Formula; Space group; Case; Theory; Remark; DOS near EF (about ±0.4 eV) [states/eV per atom]
CaCu4In; F-43m; Ca_In× center, supercell size: 24 atoms; r2SCAN; -; 0.358
Sr3LaTaAl3O12; Amm2; Sn_Al center (site 2 of 2), on 1 of 6 sublattice sites; r2SCAN; -; 0.323
TiCo2NiSi5; P3m1; -; AM05; -; 0.413
CdI2-type hafnium ditelluride; -; Sc_Hf center, on 1 of 9 sublattice sites; SCAN; doubtful; 0.191